Calculated properties

## CsBaBr<sub>3</sub> in Cmcm
PBE results
net magnetic moment: 0.00 μB per atom

## LuHO in F-43m
r2SCAN results
net magnetic moment: 0.00 μB per atom

## VWRh6B2 in Fm-3m
r2SCAN results
net magnetic moment: 0.31 μB per atom

## NaCrVO<sub>6</sub> in C2
r2SCAN results
net magnetic moment: 0.00 μB per atom

## Re<sub>3</sub>SiAs<sub>6</sub> in R-3m
r²SCAN+rVV10 results
net magnetic moment: 0.00 μB per atom

## Lu2Te3 in Fddd
r²SCAN+D4 results
net magnetic moment: 0.00 μB per atom

## CdFeI<sub>4</sub> in I-4
r²SCAN+U+rVV10 results
net magnetic moment: 0.00 μB per atom

## TiMnP in Pnma
PBE results
net magnetic moment: 0.60 μB per atom

## Li<sub>3</sub>N in P-3c1
r2SCAN results
net magnetic moment: 0.00 μB per atom

## ThRh<sub>6</sub>As<sub>4</sub> in P-6m2
PBEsol results
net magnetic moment: 0.00 μB per atom

## CrThS<sub>3</sub> in Pnma
PBEsol results
net magnetic moment: 0.00 μB per atom

## Li<sub>2</sub>TiN<sub>2</sub> in Pmma
r2SCAN results
net magnetic moment: 0.00 μB per atom

## Zr<sub>8</sub>Fe<sub>3</sub>Sb in P422
PBE results
net magnetic moment: 0.00 μB per atom

## SrTcSi in P4/nmm
PBE results
net magnetic moment: 0.00 μB per atom

## RaB<sub>3</sub>O<sub>5</sub>Cl in P-42<sub>1</sub>m
r2SCAN results
net magnetic moment: 0.00 μB per atom

## CdMoTeO6 in P-421m
r2SCAN results
net magnetic moment: 0.00 μB per atom